Simulation summary

SCAN gives the point defect As_S (site 1 of 2) in a sheet of Hf3S5Se (5% As doping) an electron work function of 6.37 eV.
rev-vdW-DF2 predicts that a sheet of TaWS2Te2 (space group Cm) (2 layers) (remark: doubtful) has an electron work function of 5.72 eV.